Pd2Au3Bi4 (space group C2/m)
functional: r²SCAN
minimum palladium–gold bond distance d_min: 2.82 angstrom
minimum palladium–bismuth bond distance d_min: 2.85 angstrom
minimum gold–bismuth bond distance d_min: 2.92 angstrom

Zr6MnSb2 (space group P-62m)
functional: r²SCAN
minimum zirconium–manganese bond distance d_min: 2.66 angstrom
minimum zirconium–antimony bond distance d_min: 3.00 angstrom